Simulation summary

amorphous SiO2 with 4.1 OH/nm², band of the rock of CH3 bonded to C (mixed with the N-C stretch of CH2 bonded to C and N; C-C stretch of CH3 bonded to C; the 2nd highest in wavenumber of 3 such; one mode per cell) at the reacting site before the step O-H* + O-Hf(NEtMe)3* → (O)2Hf(NEtMe)2* + HNEtMe (earlier: Hf(NEtMe)4 binds at O-H and loses NEtMe as HNEtMe), supercell cross-section 1.5 nm²; PBEsol (remark: not checked against measurements; one small patch, and a learned potential made the glass); surface-normal component of the infrared intensity per cell: 4.0 km/mol